With LDA, we obtain for GeSe4Zn2 (I-42m, tetragonal) an E_f of -0.48 eV/atom.
Calculations on Ga2MnReSi2 (Imma, orthorhombic) with vdW-DF-C09 (remark: doubtful: it includes the strain energy of another functional's geometry) yield an E_f of -0.28 eV/atom.
Calculations on K2H2SSe (Pm) with optB88-vdW yield an E_f of -0.93 eV/atom.
Calculations on AlAsInP (Cc, monoclinic) with HSE06 yield an E_f of -0.51 eV/atom.